First-principles data

Q: What does RPBE give for a regular Si-O bond near the interface of SiO2 on Si0.5Ge0.5(001) strained to Si (0.8 Å into the amorphous SiO2 from interface 1, total charge 0, reaction: among the atoms of Si-O + H2O, a step that breaks O-H and forms Si-O, Si-O and O-H) (remark: one path at one site in one model; a more direct path may be much lower; not checked against measurements)?
A: The apparent reaction barrier measured from the isolated neutral site and gaseous H2O is 2.45 eV.

Task: estimate the LDA result for anatase TiO2 with 1 Er for Ti and 1 Ta for Ti in 16 formula units (lowest arrangement found, stress-free, space group P1, the ideal anatase cell's axes a ≤ b, single domain at 0 K and fixed strain) (remark: the same calculation in r2SCAN+rVV10 missed its lab check; the cell is polar, so this may be a frozen ferroelectric's response).
Answer: effective k value along b over ±1 MV/cm 56.8, field-induced polarization at 1 MV/cm along the b axis, for the stiffer field polarity 4.90 μC/cm², volumetric capacitive energy density at 1 MV cm⁻¹ along b, for the field sign giving the smaller induced polarization 2.43 J/cm³, induced polarization ΔP at E = 1 MV/cm in the more polarizable sense of b 4.99 μC/cm² and stored energy density U under an electric field of 1 MV/cm in the more polarizable sense along b 2.49 J/cm³

Q: What does HISS give for interstitial F in amorphous In-Ga-Zn oxide (In:Ga:Zn = 1:1:4) (at a site where it rests at charge -1 as a fluoride ion, with F bonded to Zn at 2.10 Å, Zn at 2.19 Å, Zn at 2.24 Å, In at 2.49 Å, Fermi level at the conduction band minimum, against ½F2) (remark: a learned potential made the glass; not checked against measurements; one site in one model; may include the glass's own relaxation; includes a lasting rearrangement of the glass)?
A: The E_f (q = -1) is -4.04 eV.

Task: estimate the r2SCAN-D4//ωB97X-D3(BJ) result for the gas-phase abstraction Mo((CH3)3CN)2Cl2 + SiH3 → Mo((CH3)3CN)2Cl + SiH3Cl (remark: the same calculation in ωB97M-V missed its lab check on activation energies; the saddle lies below the separated products).
Answer: activation enthalpy at 298 K relative to the separated reactants on the doublet surface -29.5 kJ/mol

Task: estimate the HSE06 result for interstitial C near the interface of amorphous HfO2 on amorphous InGaZn4O7 (0.4 Å into the amorphous HfO2 from interface 2, bonded to 3 O at charge +4, bonded to 2 O + 1 Zn at charge +2) (remark: one site in one model; one charge is only metastable; not converged with the cell's size; its depth differs with its charge; this method missed its lab check).
Answer: (+4/+3) charge transition level above the VBM of amorphous InGaZn4O7 4.19 eV, E_c − E(+4/+3), amorphous InGaZn4O7 -1.71 eV, (+4/+3) charge transition level above the VBM of amorphous HfO2 4.19 eV, E_c − E(+4/+3), amorphous HfO2 1.36 eV, (+4/+2) charge transition level above the VBM of amorphous InGaZn4O7 3.14 eV and E_c − E(+4/+2), amorphous InGaZn4O7 -0.67 eV

Q: What does r²SCAN give for Ru migration by the interstitial mechanism in rutile SnO2 (P42/mnm) (path: the lowest for long-range travel, charge +2) (remark: a change of spin could lower the barrier; a rival form or path lies close; not checked against measurements)?
A: The migration volume ΔV_m = ∂E_m/∂P is 3.6 Å^3.

Q: What does RPBE give for substitutional Ti on the Sc site at the Al3Sc(111)/Ru(0001) coincidence interface (one solute atom per 0.87 nm², matched at 3:13 surface cells, rotated by 16.1°, Ru strained by 2.7% and 2.7%) (remark: not checked against measurements; an idealized interface, with no sites tried inside the Ru)?
A: The segregation energy at the most stable site, relative to a substitutional site in bulk Al3Sc (negative = favorable segregation) is -0.31 eV.

Task: estimate the RPBE//rev-vdW-DF2 result for the reaction SiH3CH3* → SiH2CH3* + H* on Ru/Si-terminated CsCl-type RuSi(110) precovered with 13.4 O per nm² (0.97 nm² cell) (remark: the layer has a lower arrangement that the search missed; the surface itself rearranges; counts from the reactant's rearranged layer; the top may be too high, as its layer is in a higher form than the reactant's; may include a further rebuilding of the surface; the barrier may be too low, as DFT didn't follow the whole path).
Answer: transition-state level on the energy profile, with the gas-phase reactant as zero 2.15 eV

Task: estimate the r2SCAN+rVV10 result for monoclinic HfO2 (P21/c) alloyed with Sc and Mo at 12.5% and 6.25% of the metal sites, respectively (stress-free, one quasi-random Hf26Sc4Mo2O64 cell).
Answer: average Born effective charge of Sc 3.99 e, average Born effective charge of Hf 5.20 e, average Born effective charge of Mo 6.28 e and average Born effective charge of O -2.56 e

Q: What does r2SCAN+rVV10 give for the ligand transfer F* + Sn(CH3)4 → CH3* + SnF(CH3)3, which hands CH3 to a top Si atom (originally bonded to 3 O and 1 F) on alpha-cristobalite SiO2 (101) surface bearing 4.9 F per square nanometre (1.63 nm² cell)?
A: The length of the C–Si bond formed in the reaction, in the product geometry is 1.83 Å.

Task: estimate the HSE06 result for the Ag-Mg pair (AgZn–MgZn) in zincite (OZn) (charge 0, spin 1/2, about C1 symmetry, nucleus: Mg with 4 O at 1.92 to 1.96 Å, part of the defect, 3.37 Å from the atom with the most spin).
Answer: ²⁵Mg nuclear quadrupole coupling constant -2.82 MHz, nuclear quadrupole coupling asymmetry η 0.63 and net unpaired spin inside the atomic Voronoi polyhedron -0.002 electrons

Q: What does r2SCAN+rVV10 give for aniline adsorbed on bare Si(111), with adatoms and rest atoms (2×2) (coverage 0.65 per nm², intact) (remark: some Bader basins are ill defined)?
A: The total Bader charge summed over the adsorbate atoms, net of nuclear charge is -1.04 e.

Q: What does binary-encounter-Bethe (BEB) theory on Hartree-Fock orbitals with an ωB97M-V threshold give for gaseous S(NHMe)(NEtMe) (name: (ethylmethylamido)(methylamido)sulfur) (remark: not checked against measurements)?
A: The ionization rate constant K_iz for Maxwellian electrons at T_e = 2 eV is 6.2e-16 m³/s, the ionization rate constant K_iz for Maxwellian electrons at T_e = 3 eV is 4.2e-15 m³/s, the ionization rate constant K_iz for Maxwellian electrons at T_e = 5 eV is 2.5e-14 m³/s and the ionization rate constant K_iz for Maxwellian electrons at T_e = 10 eV is 1.3e-13 m³/s.

Task: estimate the ωB97X-D3(BJ) result for the transition state of the gas-phase protolysis NiCl2 + HN(CH3)2 → Ni(N(CH3)2)Cl + HCl (triplet path).
Answer: absolute frequency of the imaginary mode 226 cm-1, sum of Hirshfeld charges on the atoms of the first reactant -0.08 e and net spin population (α − β) on the first reactant moiety 1.68

Task: estimate the PBE0-D4//rev-vdW-DF2 result for the sublimation 1/2 Li2(hmds)2(C5H10O)2(s) → LiC11H28NOSi2(g) (C5H10O has SMILES C1CCOCC1) (molecular crystal, space group P21/c, 4 formula units per primitive cell) (remark: the same calculation in rev-vdW-DF2 missed its lab check on differences between like compounds).
Answer: energy of sublimation in the static-lattice approximation 159.7 kJ/mol and enthalpy of sublimation at 298 K, estimated as the static sublimation energy minus 2RT 154.7 kJ/mol

Q: What does PBE0-D3(BJ)/SMD//B3LYP-D4 give for the solution-phase reaction SiF3(CH2SiH3) + H3PO4 → SiH3(CH3) + SiF3(OP(O)(OH)2) with water as the solvent (undissociated molecules at 1 mol/L in pure water, no explicit solvent) (remark: checked against only a few measurements)?
A: The ΔG of reaction (25 °C) is -52.3 kJ/mol.

Q: What does harmonic transition-state theory on r2SCAN+rVV10//rev-vdW-DF2 give for CH3CH2OH* → CH3CHOH* + H*, Rh(111), 2.5 Me-amd nm⁻² precoverage (1.57 nm² cell, Me-amd: N,N'-dimethylacetamidinate) (remark: the same calculation in rev-vdW-DF2 missed its lab check on clean surfaces' barriers; the slab's lower magnetic state isn't used)?
A: The lg(k_fwd/s⁻¹) at 200 °C is 5.8, the lg(k_fwd/s⁻¹) at 300 °C is 7.0, the lg(k_fwd/s⁻¹) at 400 °C is 7.8 and the log10 of the reverse rate constant in s⁻¹ at 300 °C, per site at unit coverages is 5.6.

Task: estimate the r²SCAN result for an O atom (bonded to 3 In; 3.26 Å from the defect) at interstitial H (charge -1; as a hydroxyl; nearest metals Zn at 2.5 Å, In at 2.6 Å, In at 2.8 Å, In at 2.9 Å and In at 3.3 Å) in amorphous In-Ga-Zn oxide (In:Ga:Zn = 10:1:1) (remark: such values missed their lab check; a learned potential made the glass; it may ionize in a larger cell; metals trap two of the electrons, and in HSE06 such forms are almost never as stable as charge +1).
Answer: oxygen-17 quadrupolar coupling C_Q 4.51 MHz and asymmetry parameter of the nuclear quadrupole interaction 0.72

Task: estimate the PBEsol result for diffusion of the pair of substitutional Mn and a vacancy on Si sites along the (114)[1-10] symmetric tilt grain boundary in C11b MoSi2 (remark: not checked against measurements).
Answer: activation energy for migration along [1-10] 2.15 eV

Q: What does HSE06 on r2SCAN geometries give for an O atom (neighbours Zn at 2.03 Å (which has 4 O), In at 2.06 Å (3 O), In at 2.08 Å (5 O); 5.52 Å from the defect) at an O vacancy holding one H (charge 0; as H on metal; the missing O was bonded to 1 In, 1 Ga and 1 Zn; nearest metals In at 2.1 Å, Zn at 2.1 Å, Ga at 3.0 Å, Ga at 3.5 Å and Zn at 3.7 Å) in low-density non-crystalline InGaZnO4 (mass density 4.75 g/cm³) (remark: not checked against measurements; a learned potential made the glass; this form is never the stable one in HSE06)?
A: The ¹⁷O isotropic hfcc is -65.0 MHz, the smallest-magnitude principal value of the ¹⁷O hyperfine tensor is -43.0 MHz, the principal ¹⁷O hyperfine coupling constant of intermediate magnitude is -43.0 MHz and the principal ¹⁷O hyperfine coupling constant of largest magnitude is -108 MHz.

Q: What does PBEsol on r2SCAN geometries give for Zn on C's site in HfC (Fm-3m) (remark: not checked against measurements)?
A: The solution energy of Zn relative to bulk Zn and diamond is 3.58 eV.

Task: estimate the DD-r2SCAN result for the Al-C pair (AlSi–CSi) in beta-N4Si3 (P6_3/m) (net spin 2 μB at charge +1 and 1 μB at charge 0) (remark: the same atoms are lower as another defect; from an extrapolated curve; such values missed their lab check).
Answer: Franck–Condon shift d_FC in charge state +1, from the geometry of charge state 0 0.88 eV and Huang–Rhys factor in charge state +1, starting from the geometry of charge state 0 15

Q: What does HSE06-D3(BJ)//r2SCAN+rVV10 give for the ligand transfer F* + SiBr4 → Br* + SiFBr3, which hands Br to a top Zr atom (originally bonded to 6 F) on (-111) surface of β-ZrF4 (1.80 nm² cell) (remark: r2SCAN+rVV10 missed its lab check on barriers)?
A: The E(TS) − E(adsorbed state) is 1.01 eV, the saddle-point energy relative to the separated reactants is 0.36 eV, the backward barrier from the adsorbed product state is 1.25 eV and the overall activation barrier including product desorption (maximum energy increase from any state to a subsequent one) is 1.01 eV.

Task: estimate the r²SCAN result for an O atom (neighbours Ga at 1.88 Å (which has 4 O), Ga at 1.96 Å (4 O), Zn at 2.15 Å (3 O), In at 2.16 Å (5 O); 2.33 Å from the defect) at an O vacancy (charge 0; the missing O was bonded to 2 In, 1 Ga and 1 Zn; nearest metals Zn at 1.7 Å, Ga at 2.0 Å, In at 2.4 Å, In at 2.6 Å and Ga at 3.2 Å) in amorphous In-Ga-Zn oxide (In:Ga:Zn = 4:1:1) (remark: not checked against measurements; a learned potential made the glass; with the core hole its sign may differ).
Answer: O 1s binding energy shift in the initial-state approximation, relative to the O mean in the pristine film 1.10 eV and initial-state contribution to the O 1s binding energy shift, referenced to the same atom with no defect present 0.58 eV

Task: estimate the r2SCAN on HSE06 geometries result for Ca on Ga's site next to Mn on Ga's site in wurtzite GaN (P63mc) (charge -1, spin 2, about Cs symmetry, nucleus: Ga with 4 N at 1.94 to 1.95 Å, 3.12 Å from the atom with the most spin, mean of 2 alike) (remark: the sign means little, as η is near 1).
Answer: ⁶⁹Ga quadrupole coupling constant 2.27 MHz

Q: What does transition-state theory on RPBE with PBEsol's prefactor give for a single Sb adatom at an A step (with a square microfacet) of Pd(111) (remark: the same calculation in r2SCAN+rVV10 missed its lab check on barriers; the slab's magnetism may be an artefact; the prefactor is assumed, and may be tenfold off)?
A: The step-edge exchange rate per path for adatom descent at 25 °C is 5.3e+10 s⁻¹.

Q: What does HSE06 give for the Al-Mg pair (AlC–MgC) in diamond (C) (charge 0, spin 1/2, about Cs symmetry, nucleus: C with 4 C at 1.51 to 1.55 Å, 1.51 Å from the atom with the most spin, mean of 2 alike)?
A: The principal ¹³C hyperfine coupling constant of smallest magnitude is -6.79 MHz, the principal ¹³C hyperfine coupling constant of intermediate magnitude is -9.41 MHz, the principal ¹³C hyperfine coupling constant of largest magnitude is -10.2 MHz and the core-polarization contribution to the ¹³C isotropic hyperfine coupling constant is 0.27 MHz.

Task: estimate the DD-PBE0 on HSE06 geometries result for the Nb-Sr pair (NbZr–SrZr) in monoclinic O2Zr (charge -2, spin 1/2, about C1 symmetry, nucleus: Nb with 7 O at 1.94 to 2.29 Å, part of the defect and with the most spin) (remark: transition-metal guests' couplings missed their lab check; much of the isotropic part may be the PAW potential's error; the PAW potential put a test molecule's isotropic part far off; the orbital term is left out, and may be large).
Answer: ⁹³Nb Fermi contact hyperfine coupling a_iso -242 MHz

Task: estimate the ωB97M-V/SMD//B3LYP-D4 with 12 explicit outer waters plus a DLPNO-CCSD(T) correction found without them result for the aqueous equilibrium [Ti(C2O4)2(H2O)3] ⇌ [Ti(C2O4)2(OH)(H2O)]⁻ + H2O + H⁺ (ligand, in any protonation state: oxalate) (remark: the same calculation in ωB97M-V/SMD missed its lab check; the method's mean absolute error on like measurements is 1.9 log units).
Answer: dissociation constant (pKa, 25 °C) -2.7

Q: What does DD-PBE0 on HSE06 geometries give for the C-Zn pair (CO–ZnGa) in monoclinic Ga2O3 (charge 0, spin 1/2, on the Ga site with 4 O at a mean 1.84 Å and the O site with 3 Ga at a mean 1.87 Å, about C1 symmetry, nucleus: Ga with 4 O at 1.92 to 2.18 Å and 1 C at 2.00 Å, 2.0 Å from the atom with the most spin)?
A: The ⁶⁹Ga quadrupole coupling constant is -42.1 MHz and the net unpaired spin inside the atomic Voronoi polyhedron is 0.003 electrons.

Task: estimate the r2SCAN on HSE06 geometries result for the N-Sr pair (NO–SrHf) in monoclinic HfO2 (P2_1/c) (charge +2, spin 1/2, on the O site with 3 Hf at a mean 2.08 Å, about C1 symmetry, nucleus: Hf with 7 O at 2.02 to 2.24 Å and 1 N at 2.56 Å, 2.56 Å from the atom with the most spin).
Answer: net unpaired spin inside the atomic Voronoi polyhedron 0.002 electrons

Task: estimate the PBEsol on HSE06 geometries result for Ga on Al's site next to a vacancy of O in alpha-Al2O3 (R-3c) (charge +1, spin 1/2, about C1 symmetry, nucleus: O with 3 Al at 1.83 to 1.98 Å and 1 Ga at 2.05 Å, 2.05 Å from the atom with the most spin) (remark: this charge is never the stable one).
Answer: ¹⁷O isotropic hyperfine coupling constant -32.9 MHz, A_dip(¹⁷O) (A∥ = A_iso + 2A_dip) -8.18 MHz, ¹⁷O quadrupole coupling constant 2.75 MHz and net unpaired spin inside the atomic Voronoi polyhedron 0.051 electrons